At the r²SCAN with HSE06 band edges level, Ti-site Nb (Nb_{Ti}) in tetragonal Ti2Sm2O5S2 (#139) (at the allowed chemical potentials that minimize its formation energy) (remark: further charges may be stable) shows an energy of defect formation with the Fermi level at the gap centre of -0.40 eV.
According to r²SCAN with HSE06 band edges, Mg-site Tb (Tb_{Mg}) in β-magnesium molybdate (4i site, fractional coordinates 0.2, 0, 0.36, growth regime where this defect forms most readily) (remark: further charges may be stable) has an energy of defect formation with the Fermi level at the gap centre of 0.13 eV.
According to r²SCAN with HSE06 band edges, Al-site Ti (Ti_{Al}) in monoclinic Al2Si2O7 (#12) (at the allowed chemical potentials that minimize its formation energy) (remark: The perfect crystal gains by a distortion that a defect or a carrier set off in another calculation, so it is probably unstable at 0 K, and these numbers are for the undistorted form; Its formation energy is below zero at every Fermi level, so either the crystal takes up this defect in bulk, or a competing phase that would limit it isn't listed) has an energy of defect formation with the Fermi level at the gap centre of -0.78 eV.
According to r²SCAN with HSE06 band edges, Ge-site Al (Al_{Ge}) in triclinic Sr3Ge2B6O16 (#2) (at the allowed chemical potentials that minimize its formation energy) (remark: further charges may be stable) has an energy of defect formation with the Fermi level at the gap centre of -0.23 eV.
At the r²SCAN+rVV10 with HSE06 band edges level, Zr-site Nb (Nb_{Zr}) in monoclinic SnZrF6 (#13) (at the allowed chemical potentials that minimize its formation energy) shows an energy of defect formation with the Fermi level at the gap centre of 0.15 eV.
At the r²SCAN with HSE06 band edges level, Nb-site Ti (Ti_{Nb}) in rhombohedral Nb2Ba4TeO12 (#160) (lattice site 3a (0 0 0.29), growth environment most favourable for its incorporation) shows an energy of defect formation with the Fermi level at the gap centre of 0.09 eV.
According to r²SCAN with HSE06 band edges, a Nd interstitial (Nd_{i}) in monoclinic Er3NdS6 (#11) (at the allowed chemical potentials that minimize its formation energy) (remark: further charges may be stable) has an energy of defect formation with the Fermi level at the gap centre of 0.45 eV.
According to r²SCAN with HSE06 band edges, W on Nb's site in Ba2Nb2O7 (Cmc21) (site 4a at 0 0.34 0.45, in the growth that favours it most) (remark: further charges may be stable) has an energy of defect formation with the Fermi level at the gap centre of -0.96 eV.